Crystal, Symmetry, Functional, Result
CaGa4O7, #31, r²SCAN, electron DOS mass m_de 0.37 mₑ; conduction-band effective DOS at 300 K 5.7e+18 cm^-3; ΔE to next CB 0.97 eV; hole mass 5.3 mₑ; hole DOS effective mass 8.3 mₑ; valence band effective density of states N_v at 300 K 6e+20 cm^-3
BaAu3Al4, #123, r²SCAN, bare intraband plasma frequency ħω_p 5.66 eV; lowest bare plasma energy over all polarisations 3.92 eV; lowest plasmon energy 12.60 eV; plasmonic FOM (−Re ε/Im ε) at 633 nm 0.82; solar absorptance α_s (opaque) 33 %; fraction of daylight transmitted by a 10-nm-thick film 43 %
Ce2NHCl2, Ibam, r²SCAN, mean atoms-in-molecules (AIM) basin volume for Ce 19.8 Å³; mean atoms-in-molecules (AIM) basin volume for N 13.7 Å³; mean atoms-in-molecules (AIM) basin volume for H 9.5 Å³; mean atoms-in-molecules (AIM) basin volume for Cl 26.5 Å³
ZrOsP, Pnma, r²SCAN, CIELAB lightness 76; CIELAB a* 1; CIELAB yellow-blue coordinate b* 2; C* (CIELAB color) 2
Ba2RhO4, I4/mmm, r²SCAN, rhodium site moment 0.59 μ_B
Ca6Pd2AuN, #14, r²SCAN, mean Bader effective charge Q_B of Ca 1.33 e; mean Bader effective charge Q_B of Pd -2.03 e; mean Bader effective charge Q_B of Au -1.83 e; mean Bader effective charge Q_B of N -2.08 e
Li5ReO5, #12, r2SCAN shifted to the HSE06 gap, calculated absorption onset energy minus bandgap 0.23 eV; direct absorption edge (α = 10 μm⁻¹) 2.82 eV; coefficient of direct absorption for 589 nm light 1.7 per μm; maximum theoretical PV efficiency for a 0.5-micrometer-thick absorber (direct absorption only) 23.5 %
TlBiSe2, #166, r2SCAN+rVV10 shifted to the HSE06 gap, "ordinary refractive index at 589 nm 5.39; n (E ∥ c, λ = 589 nm) 5.09"